{"formula": "In5P2As2Sb", "sg": "C2, #5", "xc": "GFN1-xTB (tight binding)", "volume per atom [Å^3/atom]": 28.4}